Computed values

r²SCAN+rVV10 predicts that an unsupported ultrathin film of rutile-phase TiO2 (P42/mnm) consisting of 6 cation planes parallel to (101) (cell: 2×1, cell area: 50 Å², HF uptake: 2 per face per cell) (remark: not checked against measurements) has a surface stress f along the 9.17 Å cell axis (f > 0 for tension) of -0.34 N/m, a tension-positive surface stress at right angles to the cell's 9.17 Å side of 0.01 N/m and an abs. shear surface stress (along the 9.17 Å cell axis) of 0.03 N/m. CCSD(T)//ωB97X-D3(BJ) gives the gas-phase DEA reaction CH2FCH=CH2 + e⁻ → CHFCHCH2 + H⁻ (parent molecule: 3-fluoropropene) (remark: not checked against measurements) a reaction threshold energy from thermochemistry at 0 K of 2.87 eV. DD-PBE0 on HSE06 geometries predicts that the vacancy–hydrogen complex (V_In–H_i) in InGaZnO4 (IGZO) in P2/m (Ga and Zn ordered in rows, charge -1, spin 1/2, on the In site with 6 O at a mean 2.19 Å, about Cs symmetry, nucleus: In with 6 O at 2.12 to 2.27 Å, 3.99 Å from the atom with the most spin, mean of 2 alike) (remark: the isotropic part lacks core polarization) has an isotropic part of the ¹¹⁵In hyperfine interaction of -3.22 MHz and an axial hyperfine parameter b for indium-115 (with A∥ = a + 2b) of 0.25 MHz. r²SCAN+rVV10 predicts that a PbTiO3(001) thin-film capacitor (polar tetragonal P4mm phase) with VN(001) electrodes at zero bias (short circuit) (17 cation planes thick, ending in TiO2, rock-salt VN strained to fit the film, abrupt single-domain model, planes counted from the interface that the polarization points away from) (remark: not checked against measurements; the electrode is strained by up to 5.3%) has an out-of-plane polar cation–anion displacement δ_z in cation plane 13 of 0.27 Å, an out-of-plane polar cation–anion displacement δ_z in cation plane 14 of 0.33 Å, an out-of-plane polar cation–anion displacement δ_z in cation plane 15 of 0.23 Å, an out-of-plane polar cation–anion displacement δ_z in cation plane 16 of 0.28 Å and an out-of-plane polar cation–anion displacement δ_z in cation plane 17 of 0.13 Å. r²SCAN ΔSCF on r²SCAN+rVV10 geometries gives a Si atom (in SiH3; bonded to 3 H, and to 3 Mo of the surface) of the adsorbed product of the step SiH3(NiPr2) → SiH3* + NiPr2* on bare Mo(110) (coverage 0.89 per nm²) (remark: its lab check passed, but had no case like this; the product may have lower forms) a binding energy of the Si 2p3/2 photoemission line (zero at the Fermi level, calibrated using one measured line) of 99.71 eV. PBEsol ΔSCF on r²SCAN+rVV10 geometries predicts that an N atom (bonded to 3 C; one of 2 alike) of intact adsorbed 1,3-dimethylimidazol-2-ylidene on hydroxylated monoclinic HfO2(-111) surface (2.3 terminal OH/nm², 2.3 bridging OH/nm²) (coverage 0.76 × 10¹⁴ cm⁻²) (remark: its lab check passed, but had no case like this) has a N 1s BE (vs. E_vac of the adsorbate-free surface, one-point calibration to experiment) of 406.37 eV. r²SCAN+rVV10 predicts that m-phase ZrO2 (P21/c) containing scandium at 6.25% and molybdenum at 3.12% of all cations (cell and ions relaxed to zero stress, single Zr29Sc2MoO64 SQS cell) has an effective coordination number of O of 3.4 and a mean interatomic distance from O to its bonded neighbors of 2.131 Å. r²SCAN + Landauer transport gives the hcp Ti(0001) / bcc W(110) junction (listed from the bottom up, matched at 14:15 surface cells, strained by up to 1%, close-packed rows parallel) (remark: this method missed its lab check; an idealized interface; may not be converged) a spin-up resistance-area product of 5.12 fΩ m² and a RA_↓ of 6.31 fΩ m². r2SCAN predicts that an O atom (bonded to 2 In and 1 Ga; 2.60 Å from the defect) at an O vacancy holding one H (charge -1; as H on metal; the missing O was bonded to 1 In, 2 Ga and 1 Zn; nearest metals Ga at 1.6 Å, In at 1.8 Å, Ga at 2.1 Å, Zn at 2.6 Å and Zn at 3.6 Å) in amorphous In-Ga-Zn oxide (In:Ga:Zn = 1:2:1) (remark: such values missed their lab check; a learned potential made the glass; metals trap two of the electrons, and in HSE06 such forms are almost never as stable as charge +1) has a nuclear quadrupole coupling constant C_Q of ¹⁷O of 5.25 MHz and an EFG asymmetry parameter η of 0.31. r²SCAN-D4//ωB97X-D3(BJ) predicts that ion-pair production in the gas phase (e + SiH2BrI → SiHBrI⁺ + H⁻ + e) (remark: not checked against measurements) has a reaction threshold energy from thermochemistry at 0 K of 10.45 eV. HSE06//r²SCAN+rVV10 gives HCl/SnO2(110) (rutile, 0.8 molecules nm⁻² adsorbed on the clean surface) (surface area of 1.29 nm² per cell) (remark: sensitive to the slab's thickness) a shift of the vacuum level from the unmodified surface, relative to the potential deep in the slab of -0.01 eV. ωB97M-V/SMD//B3LYP-D4 with no outer waters predicts that [Zn(NH2OH)(OH)(H2O)4]+ in water (octahedral, singlet, ligand bound by 1 amine N, protonated at O on N; ligand, in any protonation state: hydroxylamine) has an E_HOMO of -9.963 eV, an E_LUMO (possibly a diffuse state) of 0.497 eV, a continuum solvation free energy ΔG_solv of -357.1 kJ/mol and an electric dipole moment with respect to the center of mass of 11.58 D.